{"compound": "ZnHgCdMgO4", "space_group": "No. 8", "method": "MACE-MPA-0 (machine-learned potential)", "polycrystalline transverse sound velocity [km s⁻¹]": 2.024, "Debye temperature from elastic constants [K]": 277.3}
{"compound": "K2GeClBr3", "space_group": "Immm", "method": "PBEsol", "volume [A^3/atom]": 32.5}
{"compound": "GaZnRh2", "space_group": "No. 123", "method": "PBEsol", "volume [A^3/atom]": 13.2}
{"compound": "Ga2B3P5", "space_group": "No. 44", "method": "PBEsol", "polycrystalline shear modulus in the Voigt-Reuss-Hill approximation [GPa]": 93.67, "VRH Young's modulus [GPa]": 224.0, "polycrystalline Poisson's ratio ν (Hill average)": 0.196, "hardness (Vickers, empirical estimate) [GPa]": 14.14, "polycrystalline longitudinal elastic wave velocity vl [km s⁻¹]": 8.136, "polycrystalline transverse sound velocity [km s⁻¹]": 5.005}
{"compound": "TaW3Si8", "space_group": "No. 123", "method": "PBEsol", "bulk modulus B [GPa]": 222}
{"compound": "Zn2Co2Ge", "space_group": "No. 164", "system": "[11-20] axis strained uniaxially by -1.6%", "method": "MACE-MPA-0 (machine-learned potential)", "remark": "without LO-TO splitting", "highest Γ-point phonon frequency [cm^-1]": 271}
{"compound": "Li2MgSnSe4", "space_group": "P2/m", "method": "HLE16", "remark": "doubtful", "hole effective mass (harmonic mean over directions) [m_0]": 0.851}
{"compound": "InCdAsS", "space_group": "No. 160", "method": "PBEsol", "volume [A^3/atom]": 26.5}
{"compound": "InScCO", "space_group": "No. 186", "method": "PBEsol", "Debye temperature from elastic constants [K]": 498.9}
{"compound": "GaCd2LiS4", "space_group": "No. 121", "method": "PBEsol", "Debye temperature from elastic constants [K]": 259.6}
{"compound": "Au2AgZn", "space_group": "R-3m", "method": "PBEsol", "volume [A^3/atom]": 16.2}
{"compound": "TaHfMoS6", "space_group": "P3m1", "method": "r²SCAN+D3(BJ)", "N(E) within ~0.2 eV of EF [states/eV per atom]": 0.334, "polycrystalline shear modulus in the Voigt-Reuss-Hill approximation [GPa]": 30.34, "VRH Young's modulus [GPa]": 76.26, "C11 [GPa]": 193.7, "C12 [GPa]": 67.08, "C13 [GPa]": 8.25}